At the r2SCAN+rVV10 level, monoclinic Tl₂PbBr₄ (thallium lead bromide) (Cc) shows a calculated energy gap of 2.74 eV.
At the DFT-r2SCAN level, Th2O2Se (P-3m1) shows a calculated energy gap of 0.00 eV.
According to DFT-PBE, tetragonal Ti₄Ni₅Sb₅ (titanium nickel antimonide) (I4̄) has a calculated energy gap of 0.00 eV.
According to DFT-r2SCAN, tetragonal ThFe₂P₂ (thorium iron phosphide) (P4/nmm) (spin-unpolarized) has a calculated energy gap of 0.00 eV.
According to DFT-HSE06, tetragonal Pb₂InBr₃Cl₂ (I4cm) has a calculated energy gap of 3.36 eV.
According to DFT-r2SCAN, tetragonal GaVO₄ (gallium vanadate) (I4̄) has a calculated energy gap of 3.74 eV.
According to r2SCAN+rVV10, CuPt3O6 (Cmmm) has a calculated energy gap of 0.00 eV.
According to HSEsol, cubic NaAgTe (sodium silver telluride) (F4̄3m) has a calculated energy gap of 1.33 eV.
At the DFT-HSE06 level, orthorhombic TlPb₂LuS₄ (thallium lead lutetium sulfide) (Cmmm) shows a calculated energy gap of 1.06 eV.
According to DD-r2SCANH, orthorhombic B₄O₅F₂ (Pnma) has a calculated energy gap of 13.52 eV.
According to DFT-HSE06, hexagonal CsLuO₂ (cesium lutetium oxide) (P6₃/mmc) has a calculated energy gap of 4.00 eV.
According to DFT-r2SCAN, orthorhombic Au₂PbP₂ (gold lead phosphide) (Cmcm) has a calculated energy gap of 0.00 eV.
At the DFT-HSE06 level, monoclinic K₃Sb₂(NO₃)₂F₇ (C2/m) shows a calculated energy gap of 4.96 eV.
At the r2SCAN+rVV10 level, rhombohedral Np₂C (neptunium carbide) (R3̄m) (spin-unpolarized) shows a calculated energy gap of 0.00 eV.
At the DFT-HSE06 level, tetragonal CeCd₂F₈ (cerium cadmium fluoride) (I4̄2m) shows a calculated energy gap of 4.32 eV.
At the DFT-HSE06 level, hexagonal RbCdAs (rubidium cadmium arsenide) (P6₃/mmc) shows a calculated energy gap of 0.41 eV.